Computed values

With HISS + one-dimensional multiphonon theory with HSE06 coupling, we obtain for a silver-on-zinc substitution next to a missing zinc atom in ZnO (M_tot = 2 μ_B at q = +1, M_tot = 1 μ_B at q = 0) (remark: the spin is unsure; a lower electronic state was found; near or past the s-wave limit, so it only shows fast capture; such values missed their lab check badly, and real capture can be far faster) a hole trapping cross-section at room temperature, direct multiphonon mechanism, trap charge 0 before capture of 2.5e-14 cm².
Calculations on a beryllium-on-gallium substitution in monoclinic Ga2O3 (Ga site with O coordination number 4 and average bond distance 1.84 Å, supercell moment 2 μB for charge +1, 1 μB for charge 0) with DD-r2SCAN + one-dimensional multiphonon theory with HSE06 coupling (remark: the same atoms are lower as another defect; the carrier changes its orbital on the way; the host also self-traps holes; from an extrapolated curve; such values missed their lab check badly, and real capture can be far faster) yield a hole trapping cross-section at room temperature, direct multiphonon mechanism, trap charge 0 before capture of 2e-15 cm².
With HISS + one-dimensional multiphonon theory with HSE06 coupling, we obtain for interstitial nitrogen in HfZrO4 [Pc, monoclinic] (spin magnetic moments of 0 and 1 μB in charge states +5 and +4, respectively, metastable in charge state +4) (remark: one charge is never the lowest (negative U); an unsure charge correction; the carrier changes its orbital on the way; one vibration describes it poorly; a lower structure may be missing; from an extrapolated curve; other routes probably dominate; near or past the s-wave limit, so it only shows fast capture; such values missed their lab check badly, and real capture can be far faster) a σn(T = 300 K) for direct multiphonon capture of an electron at a defect of charge +5 of 2.4e-14 cm².
Calculations on a missing germanium atom next to a missing germanium atom in zinc-blende SiGe [F-43m, cubic] (chemically ordered alloy, total spin moment of 1 μ_B in the -1 charge state and 0 μ_B in the -2 charge state) with DD-r2SCAN + one-dimensional multiphonon theory with HSE06 coupling (remark: the same atoms are lower as another defect; from an extrapolated curve; such values missed their lab check badly, and real capture can be far faster) yield a σn(T = 300 K) for direct multiphonon capture of an electron at a defect of charge -1 of 3.8e-17 cm².
With r2SCAN + one-dimensional multiphonon theory with HSE06 coupling, we obtain for a cobalt-on-lanthanum substitution in A-type La2O3 (M_tot = 5 μ_B at q = +1, M_tot = 4 μ_B at q = 0) (remark: the host also self-traps holes; such values missed their lab check badly, and real capture can be far faster) a hole trapping cross-section at room temperature, direct multiphonon mechanism, trap charge 0 before capture of 5.7e-15 cm².
With HSE06 + one-dimensional multiphonon theory, we obtain for Ni on Zr's site in monoclinic ZrO2 [P21/c] (net spin 1 μB at charge -1 and 2 μB at charge -2) (remark: the host also self-traps holes; from an extrapolated curve; near or past the s-wave limit, so it only shows fast capture; depends on where the coupling is taken; such values missed their lab check badly, and real capture can be far faster) a hole trapping cross-section at room temperature, direct multiphonon mechanism, trap charge -2 before capture of 3e-14 cm², a hole trapping cross-section at 150 K, direct multiphonon mechanism, trap charge -2 before capture of 5.1e-14 cm², a hole trapping cross-section at 450 K, direct multiphonon mechanism, trap charge -2 before capture of 2.3e-14 cm², a hole capture coefficient Cp at room temperature by direct multiphonon capture, initial charge state -2 of 1.9e-07 cm³/s and a thermal activation energy of σp near 300 K, hole capture by the defect in charge state -2 of -0.02 eV.
Calculations on Cl on S's site in 2H-MoS2 [P63/mmc] (net spin 0 μB at charge +1 and 1 μB at charge 0) with HSE06 + one-dimensional multiphonon theory (remark: the carrier changes its orbital on the way; other routes probably dominate; such values missed their lab check badly, and real capture can be far faster) yield a hole trapping cross-section at room temperature, direct multiphonon mechanism, trap charge 0 before capture of 9.1e-20 cm², a hole trapping cross-section at 150 K, direct multiphonon mechanism, trap charge 0 before capture of 3.8e-21 cm², a hole trapping cross-section at 450 K, direct multiphonon mechanism, trap charge 0 before capture of 4.2e-19 cm², a hole capture coefficient Cp at room temperature by direct multiphonon capture, initial charge state 0 of 1.3e-12 cm³/s and a thermal activation energy of σp near 300 K, hole capture by the defect in charge state 0 of 0.11 eV.
With r2SCAN + one-dimensional multiphonon theory with HSE06 coupling, we obtain for a missing oxygen atom in alpha-SnO [P4/nmm, tetragonal] (M_tot = 0 μ_B at q = +2, M_tot = 1 μ_B at q = +1) (remark: one charge is never the lowest (negative U); the carrier changes its orbital on the way; such values missed their lab check badly, and real capture can be far faster) a hole trapping cross-section at room temperature, direct multiphonon mechanism, trap charge +1 before capture of 5.1e-17 cm².
With HISS + one-dimensional multiphonon theory with HSE06 coupling, we obtain for C on Si's site next to F on C's site in 4H-SiC [P63mc] (on the hexagonal site of Si and the quasi-cubic site of C, net spin 1 μB at charge 0 and 0 μB at charge -1) (remark: from an extrapolated curve; other routes probably dominate; such values missed their lab check badly, and real capture can be far faster) a hole trapping cross-section at room temperature, direct multiphonon mechanism, trap charge -1 before capture of 1.1e-24 cm².
Calculations on a zinc-on-gallium substitution next to a missing nitrogen atom in GaN (M_tot = 1 μ_B at q = +1, M_tot = 0 μ_B at q = 0) with HISS + one-dimensional multiphonon theory with HSE06 coupling (remark: one charge is never the lowest (negative U); other routes probably dominate; such values missed their lab check badly, and real capture can be far faster) yield a σn(T = 300 K) for direct multiphonon capture of an electron at a defect of charge +1 of 9.1e-21 cm².
Calculations on substitutional indium in diamond (C) (M_tot = 2 μ_B at q = +1, M_tot = 1 μ_B at q = 0) with HISS + one-dimensional multiphonon theory with HSE06 coupling (remark: the carrier changes its orbital on the way; from an extrapolated curve; other routes probably dominate; such values missed their lab check badly, and real capture can be far faster) yield a hole trapping cross-section at room temperature, direct multiphonon mechanism, trap charge 0 before capture of 2.7e-18 cm².
Calculations on an aluminum-on-gallium substitution next to a lithium-on-zinc substitution in InGaZnO4 [P2/m, monoclinic] (cation-ordered structure, total magnetic moment 1 μB for q = 0 and 0 μB for q = -1) with DD-r2SCAN + one-dimensional multiphonon theory with HSE06 coupling (remark: the pair isn't bound at some charges; from an extrapolated curve; near or past the s-wave limit, so it only shows fast capture; such values missed their lab check badly, and real capture can be far faster) yield a hole trapping cross-section at room temperature, direct multiphonon mechanism, trap charge -1 before capture of 4.3e-13 cm².
With DD-r2SCAN + one-dimensional multiphonon theory with HSE06 coupling, we obtain for interstitial boron in α-quartz SiO2 [P3_221, trigonal] (spin magnetic moments of 1 and 0 μB in charge states +2 and +1, respectively, metastable in charge state +1) (remark: one charge is never the lowest (negative U); one vibration describes it poorly; other routes probably dominate; depends on where the coupling is taken; such values missed their lab check badly, and real capture can be far faster) a σn(T = 300 K) for direct multiphonon capture of an electron at a defect of charge +2 of 3.3e-22 cm².
With HSE06 + one-dimensional multiphonon theory, we obtain for an osmium-on-titanium substitution in rutile TiO2 (M_tot = 2 μ_B at q = +2, M_tot = 3 μ_B at q = +1) (remark: depends on the cell's size; other routes probably dominate; depends on where the coupling is taken; such values missed their lab check badly, and real capture can be far faster) a σn(T = 300 K) for direct multiphonon capture of an electron at a defect of charge +2 of 8e-22 cm², a σn(T = 150 K) for direct multiphonon capture of an electron at a defect of charge +2 of 3.7e-22 cm², a σn(T = 450 K) for direct multiphonon capture of an electron at a defect of charge +2 of 2.3e-21 cm², a Cn (300 K, direct multiphonon capture, defect charge q = +2 before capture) of 9.8e-15 cm³/s and a local Arrhenius activation energy of the electron-capture cross-section σn at about 300 K, trap charge +2 before capture of 0.06 eV.
Calculations on the boron self-interstitial in c-BN (spin magnetic moments of 0 and 1 μB in charge states +1 and 0, respectively, metastable in charge state +1) with HSE06 + one-dimensional multiphonon theory (remark: the carrier changes its orbital on the way; one vibration describes it poorly; from an extrapolated curve; such values missed their lab check badly, and real capture can be far faster) yield a hole trapping cross-section at room temperature, direct multiphonon mechanism, trap charge 0 before capture of 1.7e-19 cm², a hole trapping cross-section at 150 K, direct multiphonon mechanism, trap charge 0 before capture of 2.2e-19 cm², a hole trapping cross-section at 450 K, direct multiphonon mechanism, trap charge 0 before capture of 1.9e-19 cm², a hole capture coefficient Cp at room temperature by direct multiphonon capture, initial charge state 0 of 2e-12 cm³/s and a thermal activation energy of σp near 300 K, hole capture by the defect in charge state 0 of 0.00 eV.
Calculations on interstitial tungsten in corundum (Al2O3) (M_tot = 1 μ_B at q = -1, M_tot = 0 μ_B at q = -2) with DD-r2SCAN + one-dimensional multiphonon theory with HSE06 coupling (remark: one charge is never the lowest (negative U); such values missed their lab check badly, and real capture can be far faster) yield a σn(T = 300 K) for direct multiphonon capture of an electron at a defect of charge -1 of 2.1e-19 cm².
With r2SCAN + one-dimensional multiphonon theory with HSE06 coupling, we obtain for a tellurium-on-arsenic substitution next to a missing gallium atom in GaAs (M_tot = 1 μ_B at q = -1, M_tot = 0 μ_B at q = -2) (remark: depends on the cell's size; other routes probably dominate; such values missed their lab check badly, and real capture can be far faster) a σn(T = 300 K) for direct multiphonon capture of an electron at a defect of charge -1 of 9.4e-22 cm².
With r2SCAN + one-dimensional multiphonon theory with HSE06 coupling, we obtain for Sc on B's site in cubic BAs [F-43m] (net spin 1 μB at charge +1 and 0 μB at charge 0) (remark: it has rearranged away from the named sites; one charge would lose its carrier to a band; such values missed their lab check badly, and real capture can be far faster) a hole trapping cross-section at room temperature, direct multiphonon mechanism, trap charge 0 before capture of 9.5e-17 cm².
Calculations on a missing arsenic atom in AlAs (M_tot = 0 μ_B at q = +1, M_tot = 1 μ_B at q = 0) with HISS + one-dimensional multiphonon theory with HSE06 coupling (remark: one charge is never the lowest (negative U); the carrier changes its orbital on the way; from an extrapolated curve; other routes probably dominate; such values missed their lab check badly, and real capture can be far faster) yield a σn(T = 300 K) for direct multiphonon capture of an electron at a defect of charge +1 of 1.5e-17 cm².
Calculations on a boron-on-silicon substitution next to antisite silicon on the nitrogen sublattice in β-Si3N4 (N site with Si coordination number 3 and average bond distance 1.73 Å, supercell moment 0 μB for charge +2, 1 μB for charge +1) with DD-r2SCAN + one-dimensional multiphonon theory with HSE06 coupling (remark: depends on where the coupling is taken; such values missed their lab check badly, and real capture can be far faster) yield a hole trapping cross-section at room temperature, direct multiphonon mechanism, trap charge +1 before capture of 7.3e-21 cm².
Calculations on a copper-on-magnesium substitution in MgO (M_tot = 2 μ_B at q = +1, M_tot = 1 μ_B at q = 0) with HISS + one-dimensional multiphonon theory with HSE06 coupling (remark: other routes probably dominate; such values missed their lab check badly, and real capture can be far faster) yield a hole trapping cross-section at room temperature, direct multiphonon mechanism, trap charge 0 before capture of 1.2e-19 cm².
Calculations on vanadium (V, which isn't a vacancy) on Al's site in rhombohedral LaAlO3 [R-3c] (net spin 1 μB at charge +1 and 2 μB at charge 0) with DD-r2SCAN + one-dimensional multiphonon theory with HSE06 coupling (remark: the carrier changes its orbital on the way; from an extrapolated curve; other routes probably dominate; depends on where the coupling is taken; such values missed their lab check badly, and real capture can be far faster) yield a σn(T = 300 K) for direct multiphonon capture of an electron at a defect of charge +1 of 3.1e-24 cm².
Calculations on a zinc-on-tin substitution in rutile SnO2 (M_tot = 1 μ_B at q = -1, M_tot = 0 μ_B at q = -2) with DD-r2SCAN + one-dimensional multiphonon theory with HSE06 coupling (remark: the carrier changes its orbital on the way; from an extrapolated curve; near or past the s-wave limit, so it only shows fast capture; such values missed their lab check badly, and real capture can be far faster) yield a hole trapping cross-section at room temperature, direct multiphonon mechanism, trap charge -2 before capture of 2.6e-13 cm².
With HSE06 + one-dimensional multiphonon theory, we obtain for C on Si's site next to C on Si's site in diamond cubic Si [Fd-3m] (net spin 0 μB at charge 0 and 1 μB at charge -1) (remark: the spin is unsure; may be a broken-symmetry spin state; the pair isn't bound at some charges; from an extrapolated curve; other routes probably dominate; such values missed their lab check badly, and real capture can be far faster) a hole trapping cross-section at room temperature, direct multiphonon mechanism, trap charge -1 before capture of 1.8e-18 cm², a hole trapping cross-section at 150 K, direct multiphonon mechanism, trap charge -1 before capture of 3.1e-19 cm², a hole trapping cross-section at 450 K, direct multiphonon mechanism, trap charge -1 before capture of 9.1e-18 cm², a hole capture coefficient Cp at room temperature by direct multiphonon capture, initial charge state -1 of 2.7e-11 cm³/s and a thermal activation energy of σp near 300 K, hole capture by the defect in charge state -1 of 0.09 eV.
With r2SCAN + one-dimensional multiphonon theory with HSE06 coupling, we obtain for a nitrogen-on-oxygen substitution in cubic Sc2O3 [Ia-3, cubic] (M_tot = 1 μ_B at q = +2, M_tot = 0 μ_B at q = +1) (remark: other routes probably dominate; such values missed their lab check badly, and real capture can be far faster) a σn(T = 300 K) for direct multiphonon capture of an electron at a defect of charge +2 of 2e-22 cm².
With HSE06 + one-dimensional multiphonon theory, we obtain for an osmium-on-cadmium substitution in CdTe (M_tot = 1 μ_B at q = +1, M_tot = 2 μ_B at q = 0) (remark: the spin is unsure; from an extrapolated curve; other routes probably dominate; such values missed their lab check badly, and real capture can be far faster) a σn(T = 300 K) for direct multiphonon capture of an electron at a defect of charge +1 of 4.6e-17 cm², a σn(T = 150 K) for direct multiphonon capture of an electron at a defect of charge +1 of 1.5e-18 cm², a σn(T = 450 K) for direct multiphonon capture of an electron at a defect of charge +1 of 1.5e-16 cm², a Cn (300 K, direct multiphonon capture, defect charge q = +1 before capture) of 1.7e-09 cm³/s, a local Arrhenius activation energy of the electron-capture cross-section σn at about 300 K, trap charge +1 before capture of 0.09 eV and a hole trapping cross-section at room temperature, direct multiphonon mechanism, trap charge 0 before capture of 9.5e-23 cm².
With r2SCAN + one-dimensional multiphonon theory with HSE06 coupling, we obtain for a nitrogen-on-oxygen substitution in zircon-type ZrSiO4 (spin magnetic moments of 2 and 1 μB in charge states +3 and +2, respectively, metastable in charge state +2) (remark: one charge is never the lowest (negative U); the same atoms are lower as another defect; the repulsion is overstated; such values missed their lab check badly, and real capture can be far faster) a hole trapping cross-section at room temperature, direct multiphonon mechanism, trap charge +2 before capture of 7.6e-22 cm².
With HSE06 + one-dimensional multiphonon theory, we obtain for a lanthanum-on-hafnium substitution in HfO2 [Pca2_1, orthorhombic] (M_tot = 3 μ_B at q = +2, M_tot = 2 μ_B at q = +1) (remark: the same atoms are lower as another defect; the spin is unsure; such values missed their lab check badly, and real capture can be far faster) a hole trapping cross-section at room temperature, direct multiphonon mechanism, trap charge +1 before capture of 3.3e-18 cm², a hole trapping cross-section at 150 K, direct multiphonon mechanism, trap charge +1 before capture of 1e-19 cm², a hole trapping cross-section at 450 K, direct multiphonon mechanism, trap charge +1 before capture of 1.8e-17 cm², a hole capture coefficient Cp at room temperature by direct multiphonon capture, initial charge state +1 of 2.1e-11 cm³/s and a thermal activation energy of σp near 300 K, hole capture by the defect in charge state +1 of 0.12 eV.
Calculations on the fluorine self-interstitial in cubic CaF2 (M_tot = 0 μ_B at q = +1, M_tot = 1 μ_B at q = 0) with DD-r2SCAN + one-dimensional multiphonon theory with HSE06 coupling (remark: the spin is unsure; may be a broken-symmetry spin state; one vibration describes it poorly; from an extrapolated curve; such values missed their lab check badly, and real capture can be far faster) yield a hole trapping cross-section at room temperature, direct multiphonon mechanism, trap charge 0 before capture of 1.1e-14 cm².
With HSE06 + one-dimensional multiphonon theory, we obtain for a ruthenium-on-germanium substitution in rutile GeO2 [P4_2/mnm, tetragonal] (M_tot = 2 μ_B at q = 0, M_tot = 1 μ_B at q = -1) (remark: other routes probably dominate; such values missed their lab check badly, and real capture can be far faster) a σn(T = 300 K) for direct multiphonon capture of an electron at a defect of charge 0 of 3.6e-23 cm², a σn(T = 150 K) for direct multiphonon capture of an electron at a defect of charge 0 of 5.2e-23 cm², a σn(T = 450 K) for direct multiphonon capture of an electron at a defect of charge 0 of 2.9e-23 cm², a Cn (300 K, direct multiphonon capture, defect charge q = 0 before capture) of 8.1e-16 cm³/s and a local Arrhenius activation energy of the electron-capture cross-section σn at about 300 K, trap charge 0 before capture of -0.01 eV.
Calculations on a cobalt-on-titanium substitution in tetragonal SrTiO3 [I4/mcm, tetragonal] (M_tot = 2 μ_B at q = +1, M_tot = 1 μ_B at q = 0) with r2SCAN + one-dimensional multiphonon theory with HSE06 coupling (remark: the same atoms are lower as another defect; the spin is unsure; depends on the cell's size; may include a distortion of the host itself; such values missed their lab check badly, and real capture can be far faster) yield a hole trapping cross-section at room temperature, direct multiphonon mechanism, trap charge 0 before capture of 1.5e-16 cm².
With HISS + one-dimensional multiphonon theory with HSE06 coupling, we obtain for Tc on Al's site in wurtzite AlN [P63mc] (net spin 5 μB at charge -1 and 4 μB at charge -2) (remark: such values missed their lab check badly, and real capture can be far faster) a σn(T = 300 K) for direct multiphonon capture of an electron at a defect of charge -1 of 3.7e-17 cm².